r2SCAN meta-GGA gives SrZn₆Ga₂ (space group P4/mmm) a real part of the dielectric function at 633 nm of -1.9 and an ε_2 at 633 nm of 35. r2SCAN meta-GGA predicts that SrGeSe₂ (space group Pmc2₁) has a r2SCAN band gap without spin-orbit coupling of 0.97 eV. r²SCAN+rVV10 gives Bi₂Cu₂ScO₄Se₂ (space group I4/mmm) a volume per atom of 15.8 Å^3/atom. r²SCAN+U gives AcMnGeO₅ (space group C2/c) a germanium 4s occupation number per atom of 0.5, a centre of gravity of the occupied Ge 4s states with respect to the top of the valence band of -7.25 eV, a germanium 4p occupation number per atom of 0.9, a centre of gravity of the occupied Ge 4p states with respect to the top of the valence band of -4.28 eV, an oxygen 2p occupation number per atom of 4.9 and a centre of gravity of the occupied O 2p states with respect to the top of the valence band of -2.60 eV. r2SCAN meta-GGA predicts that AgBOF₂ (space group P2₁/c) has a b-axis hole effective mass of 16 m0 and a m* of holes at 2° from the a-axis of 19 m0. r2SCAN meta-GGA gives YPt₄CuAl₂ (space group R3̄m) a plasma energy of 4.83 eV, a square root of the mean-square Fermi velocity of 5.85 ×10⁵ m/s, an interconnect figure of merit ρλ of 14.3 ×10⁻¹⁶ Ω m², a lowest plasma frequency ω_p of 3.25 eV, a highest plasma frequency ω_p in any direction of 5.45 eV and a best-axis ρλ of 11.2 ×10⁻¹⁶ Ω m². r2SCAN meta-GGA gives ordered Cs₁.₅K₀.₅CrO₄ (space group P3̄m1) an in-plane (ab) electron effective mass of 7.1 m0 and a m_e*[001] of 4.3 m0. HSE06 hybrid DFT predicts that CaC₁₈ (space group P6̄2m) has a computed E_gap of 0.00 eV. r2SCAN meta-GGA predicts that La₂NiN₂ (space group I4/mmm) has a bulk modulus B of 118 GPa. r2SCAN meta-GGA predicts that Y₃Ni₇Si₂ (space group R3̄m) has a real part of the dielectric function at 633 nm of -6.6 and an ε_2 at 633 nm of 20. r2SCAN meta-GGA gives Ta₄WMn (space group P4/mmm) a volume per atom of 16.4 Å^3/atom. r²SCAN+U gives AcMgPuO₆ (space group P312) an E_hull of 44 meV per atom and a density ρ of 7.26 g/cm^3. r2SCAN meta-GGA predicts that K4IrH6 (space group Im-3m) has a potassium 3p occupation number per atom of 6.0, a centroid of the occupied K 3p PDOS (E_F = 0) of -16.15 eV, an iridium 5d occupation number per atom of 8.2, a centroid of the occupied Ir 5d PDOS (E_F = 0) of -3.63 eV, a hydrogen 1s occupation number per atom of 1.3 and a centroid of the occupied H 1s PDOS (E_F = 0) of -4.87 eV. r2SCAN meta-GGA predicts that TiAuIn (space group P6₃/mmc) has a volume-specific absorption cross-section σ_abs/V of a small sphere in H₂O (400–700 nm) of 14 μm²/μm³ and a volume-specific absorption cross-section σ_abs/V of a small sphere in H₂O (700–1350 nm) of 4.9 μm²/μm³. r²SCAN+rVV10 gives Cs₂CdPH (space group P2₁/m) a volume per atom of 31.9 Å^3/atom. r2SCAN meta-GGA gives Hf₂MnFe₃ (space group R3̄m) a Hf-projected spin moment magnitude from a calculation with spin-orbit coupling of 0.63 Bohr magnetons, a Mn-projected spin moment magnitude from a calculation with spin-orbit coupling of 2.73 Bohr magnetons, a Fe-projected spin moment magnitude from a calculation with spin-orbit coupling of 2.37 Bohr magnetons and a total spin magnetic moment with spin-orbit coupling of 7.24 μB per formula unit. r²SCAN + spin-orbit coupling gives Cu₂HfSeS₂ (space group C2/m) a r2SCAN band gap with spin-orbit coupling of 0.90 eV. r²SCAN+U predicts that quadruple perovskite DyCu₃Fe₄O₁₂ (space group Im3̄) has an average Dy Bader charge of 2.22 e, an average Cu Bader charge of 1.27 e, an average Fe Bader charge of 1.93 e and an average O Bader charge of -1.15 e. r2SCAN meta-GGA gives Ti₃GaC (space group P4/mbm) a plasma energy of 2.75 eV, a square root of the mean-square Fermi velocity of 2.80 ×10⁵ m/s, an interconnect figure of merit ρλ of 18.7 ×10⁻¹⁶ Ω m², a lowest plasma frequency ω_p of 2.69 eV, a highest plasma frequency ω_p in any direction of 2.87 eV and a best-axis ρλ of 16.6 ×10⁻¹⁶ Ω m². r2SCAN meta-GGA predicts that Sr₃Au₂Sn₇ (space group P2/m) has an average Sr Bader charge of 1.39 e, an average Au Bader charge of -1.14 e and an average Sn Bader charge of -0.27 e. r2SCAN meta-GGA gives Ca₂InRh₃O₈ (space group R3m) a shear modulus of elasticity of 31.7 GPa, a Young's modulus E of 89.0 GPa, a Poisson's coefficient ν of 0.41, a density ρ of 5.88 g/cm^3, a bulk modulus under hydrostatic loading of 155 GPa and an elastic anisotropy index Aᵁ of 2.7. r²SCAN+U+rVV10 predicts that Cs2CrI2Cl2 (space group Cmce) has a net magnetization of 0.57 μB per atom. r2SCAN meta-GGA predicts that BaCu2Si (space group Pmmn) has a hyperbolic bandwidth of 0.00 eV and a ⟨ε_2^inter⟩ (800–2500 nm) of 23. r2SCAN meta-GGA predicts that Ag₂IrCl₂F₄ (space group P1̄) has a shortest Ir–F bond length of 1.93 angstrom, a shortest Ir–Cl bond length of 2.33 angstrom and a shortest Ag–F bond length of 2.40 angstrom.